Calculated properties

Crystal; System; Method; Remark; Fermi contact term a_iso for ⁶⁷Zn [MHz]; Smallest-magnitude ⁶⁷Zn A-tensor principal component [MHz]; ⁶⁷Zn hyperfine coupling Ayy (intermediate-magnitude principal value) [MHz]; Largest-magnitude principal component of the zinc-67 hyperfine interaction [MHz]
amorphous In-Ga-Zn-O (In:Ga:Zn = 4:1:1); "Zn atom (neighbours O at 1.90, 1.96, 2.03 and 2.16 Å; nearest metal Zn at 3.04 Å; 4.82 Å from the defect) at an O vacancy (charge +1; the missing O was bonded to 2 In and 1 Ga; nearest metals In at 1.5 Å, Ga at 2.6 Å, In at 2.7 Å, Zn at 3.2 Å and In at 4.7 Å)"; HSE06 on r²SCAN geometries; "not checked against measurements; a learned potential made the glass; the isotropic part lacks core polarization; this form is never the stable one in HSE06"; 11.7; 11.3; 11.3; 12.4
Ga-Zn-O in the amorphous phase (Ga:Zn at. ratio 1:5); "Zn atom (neighbours O at 1.93, 2.06 and 2.10 Å; nearest metal Zn at 2.90 Å; 1.84 Å from the defect) with the most spin in its sphere at an O vacancy (charge +1; the missing O was bonded to 4 Zn; nearest metals Zn at 1.8 Å, Zn at 2.3 Å, Zn at 2.5 Å, Zn at 2.7 Å and Zn at 3.1 Å)"; r2SCAN; "not checked against measurements; a learned potential made the glass; it may ionize in a larger cell; the isotropic part lacks core polarization; this form is never the stable one in HSE06"; 541; 531; 532; 559
Ga-Zn-O in the amorphous phase (Ga:Zn at. ratio 1:2); "Zn atom (neighbours O at 1.90, 1.94 and 1.96 Å; nearest metal Ga at 2.97 Å; 3.85 Å from the defect) at an O vacancy (charge +1; the missing O was bonded to 1 Ga and 3 Zn; nearest metals Ga at 2.0 Å, Zn at 2.1 Å, Zn at 2.3 Å, Zn at 2.4 Å and Zn at 3.5 Å)"; HSE06 on r²SCAN geometries; "not checked against measurements; a learned potential made the glass; the isotropic part lacks core polarization; this form is never the stable one in HSE06"; 17.1; 16.5; 16.8; 18.0
amorphous In-Zn oxide (In:Zn = 1:3); "Zn atom (neighbours O at 1.93, 1.93, 1.99 and 2.04 Å; nearest metal Zn at 2.69 Å; 2.54 Å from the defect) at interstitial H (charge 0; as H on metal; nearest metals Zn at 1.7 Å, Zn at 2.1 Å, Zn at 2.5 Å, Zn at 2.8 Å and Zn at 3.1 Å)"; LAK on r²SCAN geometries; "a learned potential made the glass; the structure isn't a minimum in HSE06; the isotropic part lacks core polarization; this form is never the stable one in HSE06"; -8.4; -7.4; -8.3; -9.5
amorphous In-Ga-Zn-O (In:Ga:Zn = 1:2:1); "Zn atom (neighbours O at 1.92, 1.94, 1.97 and 2.02 Å; nearest metal Zn at 2.93 Å; 4.67 Å from the defect) at an O vacancy (charge +1; the missing O was bonded to 3 Ga; nearest metals Ga at 1.7 Å, Ga at 2.7 Å, Ga at 3.2 Å, Zn at 3.3 Å and Zn at 3.4 Å)"; HSE06 on r²SCAN geometries; "not checked against measurements; a learned potential made the glass; the isotropic part lacks core polarization; this form is never the stable one in HSE06"; 14.6; 14.0; 14.1; 15.7
amorphous In-Ga-Zn oxide (In:Ga:Zn = 1:1:4); "Zn atom (neighbours O at 1.91, 1.98 and 2.01 Å; nearest metal Zn at 2.84 Å; 1.88 Å from the defect) at an O vacancy (charge +1; the missing O was bonded to 1 Ga and 2 Zn; nearest metals Ga at 1.7 Å, Zn at 1.9 Å, Zn at 2.8 Å, Ga at 3.3 Å and Zn at 3.4 Å)"; HSE06 on r²SCAN geometries; "not checked against measurements; a learned potential made the glass; the isotropic part lacks core polarization; this form is never the stable one in HSE06"; 157; 148; 150; 173
low-density a-InGaZnO4 (ρ = 4.75 g/cm³); "Zn atom (neighbours O at 1.91, 1.92 and 2.08 Å; nearest metal Ga at 2.82 Å; 1.88 Å from the defect) at an O vacancy (charge +1; the missing O was bonded to 1 In, 1 Ga and 1 Zn; nearest metals In at 1.7 Å, Zn at 1.9 Å, Ga at 2.7 Å, Zn at 2.9 Å and Zn at 3.6 Å)"; HSE06 on r²SCAN geometries; "not checked against measurements; a learned potential made the glass; the isotropic part lacks core polarization; this form is never the stable one in HSE06"; 220; 210; 212; 239
amorphous Ga-Zn oxide (Ga:Zn = 1:1); "Zn atom (neighbours O at 1.94, 1.98, 2.06 and 2.10 Å; nearest metal Zn at 2.60 Å; 4.74 Å from the defect) at an O vacancy (charge +1; the missing O was bonded to 1 Ga and 2 Zn; nearest metals Ga at 1.8 Å, Zn at 2.1 Å, Zn at 2.2 Å, Ga at 2.9 Å and Ga at 3.3 Å)"; HSE06 on r²SCAN geometries; "not checked against measurements; a learned potential made the glass; the isotropic part lacks core polarization; this form is never the stable one in HSE06"; 8.0; 7.6; 7.8; 8.6